Simulation summary

Within HSE06, a Si(i) center in alpha-quartz O2Si (charge +1, spin 1/2, about C1 symmetry, nucleus: O with 3 Si at 1.74 to 1.85 Å, 1.85 Å from the atom with the most spin) (remark: the state is in doubt) is found to have a spin-up minus spin-down p occupation in the atom's PAW sphere of 0.015 electrons.
A Pt(Si) center in beta-N4Si3 (charge -3, spin 1/2, about C1 symmetry, nucleus: N with 2 Si at 1.66 to 1.67 Å and 1 Pt at 2.16 Å, 2.16 Å from the atom with the most spin) was studied in HSE06, where its spin-up minus spin-down p occupation in the atom's PAW sphere equals 0.118 electrons.
Co on Hf's site in monoclinic HfO2 (space group P21/c) (charge +1, spin 1, about C1 symmetry, nucleus: O with 1 Co at 1.89 Å and 3 Hf at 2.18 to 2.30 Å, 1.89 Å from the atom with the most spin) was studied in HSE06 (remark: a lower, rearranged state exists; the ground state is unsure), where its spin-up minus spin-down p occupation in the atom's PAW sphere equals -0.071 electrons.
A Cu(Al) center in α-Al2O3 (charge -1, spin 1/2, about C1 symmetry, nucleus: O with 3 Al at 1.80 to 1.92 Å and 1 Cu at 2.16 Å, 2.16 Å from the atom with the most spin) was studied in HSE06, where its spin-up minus spin-down p occupation in the atom's PAW sphere equals 0.014 electrons.